Simulation summary

We ran LC-ωPBE-D3(BJ)/SMD//B3LYP-D4 on aqueous Ge–N bond cleavage by HF and H₃O⁺ in the GeF₃-NH₂ cluster model of an oxidized germanium nitride surface (explicit solvation by 3 extra waters, 1 molar etchant in preassociated form, associative channel) (remark: this method missed its lab check) and found that its ΔG of the reactant complex vs. separated reactants (25 °C) is 29.3 kJ/mol, its ΔG‡(TS1) vs. separated reactants (Ge–F formation + H transfer, 25 °C) is 31.8 kJ/mol, its ΔG for forming the first intermediate, an adduct, from the separate reactants at 25 °C is -3.5 kJ/mol, its Gibbs free energy of the second intermediate (adduct) relative to the separated reactants at 25 °C is -49.0 kJ/mol, its TS3 free energy relative to the reactants at infinite separation (Ge-O bond-forming step with H transfer, T = 25 °C) is -42.6 kJ/mol and its Int3 adduct free energy vs. free reactants (25 °C) is -84.4 kJ/mol.
We ran PBE0-D3(BJ)/SMD//B3LYP-D4 on the Si–Si oxidation reaction between the HO₂⁻ anion and the SiF₃–SiH₂OH molecular cluster model of silicon in water (1 M etchant, +3 explicit H2O, multi-step oxidation) (remark: this method missed its lab check) and found that its ΔG of the reactant complex vs. separated reactants (25 °C) is -22.8 kJ/mol, its G_rel of the 1st TS (Si–O formation with 3-fold H transfer, 25 °C, separated reactants as reference) is -13.3 kJ/mol, its G(adduct intermediate) − G(separated reactants) at 25 °C is -56.3 kJ/mol, its Gibbs free energy of TS2 (Si–O bond formation, Si–Si and O–O bond cleavage, 3 H transfers) relative to the separated reactants at 25 °C is -36.5 kJ/mol and its Gibbs free energy of the product complex relative to the separated reactants at 25 °C is -621.9 kJ/mol.
We ran LC-ωPBE-D3(BJ)/SMD//B3LYP-D4 on the wet chemical oxidation of the Si-Si bond of Si(SiH₃)(OH)₂-SiH₃ (Si cluster model) with aqueous H₂O₂ (1 M etchant, +2 explicit H2O, multi-step oxidation) (remark: this method missed its lab check) and found that its ΔG of the reactant complex vs. separated reactants (25 °C) is 19.1 kJ/mol, its ΔG for forming the first intermediate, an adduct, from the separate reactants at 25 °C is 84.5 kJ/mol, its Gibbs free energy of the second intermediate (adduct) relative to the separated reactants at 25 °C is 43.6 kJ/mol, its Gibbs free energy of TS3 relative to separated reactants, Si-O formation with Si-Si and O-O cleavage and H transfer, at 25 °C is 101.2 kJ/mol and its Gibbs free energy of the product complex relative to the separated reactants at 25 °C is -521.7 kJ/mol.
When aqueous OH⁻ attack on the Sn-O bond joining Sn(OH)₃ and OSn(OH)₂CH₃ in a tin-oxo resist cluster model (3 extra explicit H2O, [etchant] = 1 M, hydrolysis pathway) is calculated with PBE0-D3(BJ)/SMD//B3LYP-D4 (remark: this method missed its lab check; includes the metal's uptake of water; the metal may hold too few waters; forms with a further bridge, which can be much lower, were left out), the ΔG of the reactant complex vs. separated reactants (25 °C) is -80.0 kJ/mol, the relative Gibbs free energy of the Sn–O cleavage TS at 25 °C (separated reactants = 0) is -47.1 kJ/mol and the Gibbs free energy of the product complex relative to the separated reactants at 25 °C is -61.8 kJ/mol.
When the aqueous cleavage of the Ti-N bond of Ti(OOH)(OH)2-NHTi(OH)3 (a cluster model of titanium nitride in peroxide) by HF (3 further explicit waters, etchant at 1 mol/L, a path on which the metal first binds the new group) is calculated with LC-ωPBE-D3(BJ)/SMD//B3LYP-D4 (remark: this method missed its lab check; includes the metal's uptake of water; the metal may hold too few waters; forms with a further bridge, which can be much lower, were left out), the ΔG of the reactant complex vs. separated reactants (25 °C) is -18.1 kJ/mol, the Gibbs free energy change at 25 °C from the separated reactants to transition state 1 (Ti-F bond-forming step) is -0.2 kJ/mol, the free energy of the second transition state (Ti–N bond breaking) relative to the isolated reactants at 25 °C is -10.2 kJ/mol and the Gibbs free energy of the product complex relative to the separated reactants at 25 °C is -122.3 kJ/mol.
When the aqueous cleavage of the Si-P bond of SiF3-PH2 (a cluster model of phosphorus-doped silicon) by HF2⁻ (3 further explicit waters, etchant at 1 mol/L, associative path) is calculated with DLPNO-CCSD(T)/CBS//B3LYP-D4 plus ωB97M-V/SMD solvation (remark: this method missed its lab check), the ΔG of the reactant complex vs. separated reactants (25 °C) is 36.7 kJ/mol, the ΔG for forming the first intermediate, an adduct, from the separate reactants at 25 °C is -13.6 kJ/mol, the Gibbs energy change from the separated reactants to transition state 2 (formation of the Si–F bond accompanied by hydrogen transfer) at 25 °C is 13.7 kJ/mol, the Gibbs free energy of the second intermediate (adduct) relative to the separated reactants at 25 °C is -1.8 kJ/mol, the G_rel of the 3rd TS (2 H transfers, T = 25 °C, separated reactants as reference) is 6.5 kJ/mol and the Int3 adduct free energy vs. free reactants (25 °C) is -95.4 kJ/mol.
We ran LC-ωPBE-D3(BJ)/SMD//B3LYP-D4 on Si nitride Si-N bond cleavage by HF₂⁻ (Si(NH₂)₂(OH)-NHSiH₃ cluster, aqueous phase) (1 additional explicit water molecule(s), etchant 1 mol/L, associative pathway) (remark: this method missed its lab check; with so few waters the separated reactants lie too high, so the etchant seems too reactive) and found that its ΔG of the reactant complex vs. separated reactants (25 °C) is 17.5 kJ/mol, its Gibbs free energy change at 25 °C from the separated reactants to transition state 1 (Si-F bond-forming step) is 56.4 kJ/mol, its ΔG for forming the first intermediate, an adduct, from the separate reactants at 25 °C is -9.6 kJ/mol, its relative Gibbs energy of TS2 (hydrogen transfer, 25 °C, separated reactants as zero) is 56.5 kJ/mol, its Gibbs free energy of the second intermediate (adduct) relative to the separated reactants at 25 °C is 55.8 kJ/mol and its free energy of the third activated complex (H transfer) relative to the sum of the individual reactant free energies at 25 °C is 54.3 kJ/mol.
We ran PBE0-D3(BJ)/SMD//B3LYP-D4 on the aqueous oxidation of the Si-H bond of SiH(SiH3)2-H (a cluster model of silicon) by H2O2 (6 further explicit waters, etchant at 1 mol/L, multistep oxidation) (remark: this method missed its lab check) and found that its ΔG of the reactant complex vs. separated reactants (25 °C) is 28.9 kJ/mol, its Gibbs free energy change at 25 °C from the separated reactants to transition state 1 (Si-O bond-forming step) is 104.0 kJ/mol, its G(adduct intermediate) − G(separated reactants) at 25 °C is 91.3 kJ/mol, its Gibbs free energy of TS2 (H–O formation, Si–H and O–O cleavage, H transfer) relative to the separated reactants at 25 °C is 132.2 kJ/mol and its Gibbs free energy of the product complex relative to the separated reactants at 25 °C is -378.1 kJ/mol.
We ran r2SCAN-D4/SMD//B3LYP-D4 on the aqueous oxidation of the Si-H bond of SiH-H on an edge of a ten-atom cage cut from silicon and capped with H, as on a (100) face (a cluster model of silicon) by H2O2 with HCl (3 further explicit waters, etchant at 1 mol/L, its parts already together, one-step oxidation) (remark: this method missed its lab check) and found that its ΔG of the reactant complex vs. separated reactants (25 °C) is 33.6 kJ/mol, its Gibbs free energy of activation from the separated reactants, Si–O and H–O forming, Si–H and O–O breaking, H transferred, T = 25 °C is 83.1 kJ/mol and its Gibbs free energy of the product complex relative to the separated reactants at 25 °C is -396.3 kJ/mol.
We ran ωB97M-V/SMD//B3LYP-D4 on the aqueous cleavage of the Al-N bond of Al(OH)2(H2O)-NH2 (a cluster model of AlN) by HF (3 further explicit waters, etchant at 1 mol/L, a path on which the metal first binds the new group) (remark: this method missed its lab check; includes the metal's uptake of water; the metal may hold too few waters) and found that its ΔG of the reactant complex vs. separated reactants (25 °C) is -0.5 kJ/mol, its ΔG‡(TS1) vs. separated reactants (Al–F formation + H transfer, 25 °C) is 25.1 kJ/mol, its intermediate free energy referenced to the free reactants (bond not yet broken, entering group other than water bonded to the metal, 25 °C) is -34.5 kJ/mol, its free energy of the second transition state (Al–N bond breaking) relative to the isolated reactants at 25 °C is -1.0 kJ/mol and its Gibbs free energy of the product complex relative to the separated reactants at 25 °C is -46.3 kJ/mol.
We ran PBE0-D3(BJ)/SMD//B3LYP-D4 on the aqueous cleavage of the Hf-N bond of Hf(OH)3-NH2 (a cluster model of the oxidised surface of a nitride of Hf) by HF (3 further explicit waters, etchant at 1 mol/L, a path on which the metal first binds the new group) (remark: this method missed its lab check; includes the metal's uptake of water; the metal may hold too few waters) and found that its ΔG of the reactant complex vs. separated reactants (25 °C) is -114.9 kJ/mol, its Gibbs free energy change at 25 °C from the separated reactants to transition state 1 (Hf-F bond-forming step) is -70.4 kJ/mol, its intermediate free energy referenced to the free reactants (bond not yet broken, entering group other than water bonded to the metal, 25 °C) is -150.7 kJ/mol, its free energy of the second transition state (Hf–N bond breaking) relative to the isolated reactants at 25 °C is -92.9 kJ/mol and its Gibbs free energy of the product complex relative to the separated reactants at 25 °C is -142.9 kJ/mol.
We ran PBE0-D3(BJ)/SMD//B3LYP-D4 on H₃O⁺-assisted hydrolysis of the Hf–N bond of Hf(OH)₃-NHHf(OH)₃ (a model cluster for the oxidized hafnium nitride surface) in water (3 extra explicit H2O, [etchant] = 1 M, hydrolysis pathway) (remark: this method missed its lab check; includes the metal's uptake of water; the metal may hold too few waters; forms with a further bridge, which can be much lower, were left out) and found that its ΔG of the reactant complex vs. separated reactants (25 °C) is -164.5 kJ/mol.
When the oxidation of Ge(SiH₃)(OH)F–SiH₃ (SiGe model cluster) at the Ge–Si bond by CH3COOOH(aq) (1 M etchant, +3 explicit H2O, multi-step oxidation) is calculated with LC-ωPBE-D3(BJ)/SMD//B3LYP-D4 (remark: this method missed its lab check), the ΔG of the reactant complex vs. separated reactants (25 °C) is 15.6 kJ/mol, the G_rel of the 1st TS (Si–O formation with 3-fold H transfer, 25 °C, separated reactants as reference) is 70.0 kJ/mol, the ΔG(INT) vs. separated reactants (bond intact, 25 °C) is 59.9 kJ/mol, the Gibbs energy of the second transition state relative to the separated reactants (Ge-O forms, Ge-Si breaks, O-O breaks and 2 H transfers, 25 °C) is 82.9 kJ/mol and the Gibbs free energy of the product complex relative to the separated reactants at 25 °C is -444.1 kJ/mol.
When the aqueous cleavage of the Si-O bond of Si(OH)2F-OH by H3PO4 with H3O⁺ (3 further explicit waters, etchant at 1 mol/L, its parts already together, associative path) is calculated with ωB97M-V/C-PCM//B3LYP-D4 (remark: this method missed its lab check), the ΔG of the reactant complex vs. separated reactants (25 °C) is 26.7 kJ/mol, the Gibbs free energy change at 25 °C from the separated reactants to transition state 1 (Si-O bond-forming step) is 57.9 kJ/mol, the ΔG for forming the first intermediate, an adduct, from the separate reactants at 25 °C is 40.3 kJ/mol, the relative Gibbs energy of TS2 (hydrogen transfer, 25 °C, separated reactants as zero) is 52.3 kJ/mol, the Gibbs free energy of the second intermediate (adduct) relative to the separated reactants at 25 °C is 32.6 kJ/mol and the Int3 adduct free energy vs. free reactants (25 °C) is 26.3 kJ/mol.
When In–N bond cleavage in In(NH₂)₂(NH₃)-NHIn(NH₂)₂(NH₃) (a cluster model of InN) by OH⁻ in aqueous solution (3 extra explicit H2O, [etchant] = 1 M, hydrolysis pathway) is calculated with ωB97M-V/C-PCM//B3LYP-D4 (remark: this method missed its lab check; includes the metal's uptake of water; the metal may hold too few waters; forms with a further bridge, which can be much lower, were left out), the ΔG of the reactant complex vs. separated reactants (25 °C) is -82.9 kJ/mol, the relative Gibbs free energy of the In–N cleavage TS at 25 °C (separated reactants = 0) is -41.6 kJ/mol and the Gibbs free energy of the product complex relative to the separated reactants at 25 °C is -79.2 kJ/mol.
When the water-phase oxidation of Si-Si in the silicon model cluster SiH₂F-SiH₃ by peroxyacetic acid with HF (+3 explicit H2O, [preassociated etchant] = 1 M, stepwise oxidation) is calculated with ωB97M-V/SMD//B3LYP-D4 (remark: this method missed its lab check), the ΔG of the reactant complex vs. separated reactants (25 °C) is 18.2 kJ/mol, the G(adduct intermediate) − G(separated reactants) at 25 °C is 37.6 kJ/mol, the Gibbs free energy of TS2 (Si–O bond formation, Si–Si and O–O bond cleavage, 3 H transfers) relative to the separated reactants at 25 °C is 78.8 kJ/mol and the Gibbs free energy of the product complex relative to the separated reactants at 25 °C is -519.3 kJ/mol.
When the reaction in water in which H₂O₂, acting with HF, oxidizes the Ge–Si bond of GeH(OH)₂-SiH₃ (a molecular model of SiGe) (+3 explicit H2O, [preassociated etchant] = 1 M, stepwise oxidation) is calculated with PBE0-D3(BJ)/SMD//B3LYP-D4 (remark: this method missed its lab check), the ΔG of the reactant complex vs. separated reactants (25 °C) is 5.1 kJ/mol, the Gibbs energy of the first transition state relative to the separated reactants (Si-F forms, Ge-Si breaks and 4 H transfers, 25 °C) is 46.8 kJ/mol, the Gibbs energy of the first intermediate relative to the separated reactants (with the bond broken and nothing in its place, 25 °C) is 19.5 kJ/mol, the ΔG(INT2) vs. separated reactants (bond broken, site left vacant, 25 °C) is 15.6 kJ/mol, the G_rel of the 3rd TS (2 H transfers, T = 25 °C, separated reactants as reference) is 21.1 kJ/mol and the Gibbs free energy of INT3 relative to separated reactants (bond broken, nothing in its place, 25 °C) is 18.1 kJ/mol.
When H2O, assisted by H₃PO₄, cleaving the Si-Si bond of SiH(OH)-Si in water on an edge of a ten-atom silicon cluster capped with H modelling a (100) surface (extra explicit waters: 3, etchant: 1 M, mechanism: associative) is calculated with ωB97M-V/SMD//B3LYP-D4 (remark: this method missed its lab check), the ΔG of the reactant complex vs. separated reactants (25 °C) is 10.9 kJ/mol, the ΔG for forming the first intermediate, an adduct, from the separate reactants at 25 °C is 89.6 kJ/mol, the Gibbs free energy of TS2 (Si–Si bond cleavage) relative to the separated reactants at 25 °C is 93.6 kJ/mol, the G(INT2) − G(separated reactants) at 25 °C (bond broken, new group on the center) is 77.5 kJ/mol, the G_rel of the 3rd TS (2 H transfers, T = 25 °C, separated reactants as reference) is 78.0 kJ/mol and the Gibbs free energy of the product complex relative to the separated reactants at 25 °C is -51.2 kJ/mol.
When the aqueous cleavage of the Zn-O bond of Zn(OH)(H2O)2-OIn(OH)2(H2O) (a cluster model of an oxide of In, Ga, Zn or Sn, such as IGZO or ITO) by HCl (3 further explicit waters, etchant at 1 mol/L, its parts already together, a path on which the metal first binds the new group) is calculated with LC-ωPBE-D3(BJ)/SMD//B3LYP-D4 (remark: this method missed its lab check; includes the metal's uptake of water; the metal may hold too few waters; forms with a further bridge, which can be much lower, were left out), the ΔG of the reactant complex vs. separated reactants (25 °C) is -65.1 kJ/mol, the Gibbs free energy change at 25 °C from the separated reactants to transition state 1 (Zn-Cl bond-forming step) is -53.1 kJ/mol, the intermediate free energy referenced to the free reactants (bond not yet broken, entering group other than water bonded to the metal, 25 °C) is -95.0 kJ/mol, the free-energy barrier height of TS2 vs. free reactants (Zn–O made, Zn–O broken), 25 °C is -48.6 kJ/mol and the Gibbs free energy of the product complex relative to the separated reactants at 25 °C is -80.0 kJ/mol.
When HF₂⁻ cleavage of Si-C in SiF₃-CH₂Cl(aq), a cluster model of a low-κ film as made or after plasma (extra explicit waters: 3, etchant: 1 M, mechanism: associative) is calculated with r2SCAN-D4/SMD//B3LYP-D4 (remark: this method missed its lab check), the ΔG of the reactant complex vs. separated reactants (25 °C) is 24.6 kJ/mol, the ΔG for forming the first intermediate, an adduct, from the separate reactants at 25 °C is -19.8 kJ/mol, the Gibbs energy change from the separated reactants to transition state 2 (formation of the Si–F bond accompanied by hydrogen transfer) at 25 °C is -2.0 kJ/mol, the Gibbs free energy of the second intermediate (adduct) relative to the separated reactants at 25 °C is -17.2 kJ/mol, the Gibbs energy of the third transition state relative to the separated reactants (Si-C breaks and 2 H transfers, 25 °C) is 55.6 kJ/mol and the Gibbs free energy of the product complex relative to the separated reactants at 25 °C is -151.2 kJ/mol.
When H₃O⁺-mediated acid hydrolysis of Si(OH)₃-F at the silicon–fluorine bond in aqueous media (1 additional explicit water molecule(s), etchant 1 mol/L, associative pathway) is calculated with LC-ωPBE-D3(BJ)/SMD//B3LYP-D4 (remark: this method missed its lab check; with so few waters the separated reactants lie too high, so the etchant seems too reactive), the ΔG of the reactant complex vs. separated reactants (25 °C) is 29.8 kJ/mol, the Gibbs free energy change at 25 °C from the separated reactants to transition state 1 (Si-O bond-forming step) is 66.1 kJ/mol, the G(adduct intermediate) − G(separated reactants) at 25 °C is 59.5 kJ/mol, the Gibbs energy of the Si–F cleavage/H-transfer transition state TS2 at 25 °C relative to the reactants at infinite separation is 114.3 kJ/mol and the Gibbs free energy of the product complex relative to the separated reactants at 25 °C is 73.3 kJ/mol.
We ran ωB97M-V/C-PCM//B3LYP-D4 on Si(NHSiH₃)₂F-NHSiH₃ + CH3COOH in aqueous solution, Si-N bond cleavage (silicon nitride cluster model) (extra explicit waters: 3, etchant: 1 M, mechanism: associative) (remark: this method missed its lab check) and found that its ΔG of the reactant complex vs. separated reactants (25 °C) is 40.5 kJ/mol, its Gibbs free energy change at 25 °C from the separated reactants to transition state 1 (Si-O bond-forming step) is 61.9 kJ/mol, its G(adduct intermediate) − G(separated reactants) at 25 °C is 33.0 kJ/mol, its free energy of the second transition state (Si–N bond breaking) relative to the isolated reactants at 25 °C is 42.8 kJ/mol and its Gibbs free energy of the product complex relative to the separated reactants at 25 °C is -3.7 kJ/mol.
When the SiF₃-CH₂F cluster (modelling a low-k film, as deposited or after a plasma) undergoing H₃O⁺-assisted hydrolysis of its Si-C bond in water (extra explicit waters: 3, etchant: 1 M, mechanism: associative) is calculated with PBE0-D3(BJ)/SMD//B3LYP-D4 (remark: this method missed its lab check; probably too high, as the hydronium must stay beside the bond), the ΔG of the reactant complex vs. separated reactants (25 °C) is 37.0 kJ/mol, the ΔG for forming the first intermediate, an adduct, from the separate reactants at 25 °C is 45.5 kJ/mol, the G_rel of the 2nd TS (2 H transfers, T = 25 °C, zero at isolated reactants) is 51.8 kJ/mol, the Gibbs free energy of the second intermediate (adduct) relative to the separated reactants at 25 °C is 51.5 kJ/mol, the Gibbs energy of the third transition state relative to the separated reactants (Si-O forms, Si-C breaks and H transfer, 25 °C) is 164.2 kJ/mol and the Gibbs free energy of the product complex relative to the separated reactants at 25 °C is -64.2 kJ/mol.
We ran r2SCAN-D4/SMD//B3LYP-D4 on hydrolysis by water of the Si-Si bond of SiH₃-SiH₃ in aqueous solution (cluster model of silicon) (1 extra explicit H2O, pure water, direct path, no adduct) (remark: this method missed its lab check) and found that its ΔG of the reactant complex vs. separated reactants (25 °C) is 19.4 kJ/mol, its ΔG_TS (relative to separated reactants, Si-O formation, Si-Si cleavage, H transfer, T = 25 °C) is 149.9 kJ/mol and its Gibbs free energy of the product complex relative to the separated reactants at 25 °C is -52.0 kJ/mol.